Mg2O (magnesium oxide) (P2_1/m) by r2SCAN meta-GGA -> formation energy -1.93 eV per atom
Cu2Ga5NO2 (P2_1/c) by r2SCAN meta-GGA -> formation energy -0.80 eV per atom
In2CrO3 (indium chromium oxide) (P-1) by r²SCAN+U -> formation energy -1.74 eV per atom
Pb2TiO3 (Pm) by r²SCAN+U+rVV10 -> formation energy -2.02 eV per atom
ScCo2Be2 (I4/mmm) by DFT (PBEsol) -> formation energy -0.15 eV per atom
Ga2N (P3m1) by r2SCAN meta-GGA -> formation energy -0.39 eV per atom
PdHf2O5 (palladium hafnium oxide) (P2_1/c) by r2SCAN meta-GGA -> formation energy -2.91 eV per atom
HfNa2O5Si (P2_1/c), ISPIN = 1 by r2SCAN meta-GGA -> formation energy -2.93 eV per atom
AlAs3CdGe (C2) by r²SCAN+rVV10 -> formation energy -0.27 eV per atom
C2F2Ge5 (P-1) by r²SCAN+rVV10 -> formation energy -0.67 eV per atom
Ti3Nb2Sb (titanium niobium antimonide) (P-1) by r2SCAN meta-GGA -> formation energy -0.29 eV per atom
K3Cu5Te4 (potassium copper telluride) (P-3m1) by optB86b-vdW -> formation energy -0.38 eV per atom
AgZn5C3 (Pmc21) by r2SCAN meta-GGA -> formation energy 0.01 eV per atom
CuFeSc2O6 (copper iron scandium oxide) (P2/m) by r²SCAN+U -> formation energy -2.54 eV per atom
Fe3O4 (iron oxide) (Imma) by r²SCAN+U -> formation energy -1.63 eV per atom [measured: Fe3O4 (Fd-3m): formation enthalpy -1118.4 kJ/mol]
Ca2GaSnN3 (calcium gallium tin nitride) (Cm) by r2SCAN meta-GGA -> formation energy -0.72 eV per atom
BaNiH4 (barium nickel hydride) (Cmcm) by r2SCAN meta-GGA -> formation energy -0.39 eV per atom
Y2GaN3 (yttrium gallium nitride) (C2/c) by r2SCAN meta-GGA -> formation energy -1.35 eV per atom
MgMo2Se7 (magnesium molybdenum selenide) (P2_1) by r²SCAN+rVV10 -> formation energy -0.71 eV per atom
Mg2PtTe (magnesium platinum telluride) (R-3m) by r2SCAN meta-GGA -> formation energy -0.54 eV per atom
Li2Cr2[BO2(OH)]3(BO3) (P1) by r²SCAN+U -> formation energy -2.15 eV per atom
TiMoGe2 (C2/c), no spin by r2SCAN meta-GGA -> formation energy -0.40 eV per atom
Sc6Co8Ir8Si7 (scandium cobalt iridium silicide) (Fm-3m) by r2SCAN meta-GGA -> formation energy -0.74 eV per atom
Ti2Fe3P (titanium iron phosphide) (P6_3/mmc) by r2SCAN meta-GGA -> formation energy -0.55 eV per atom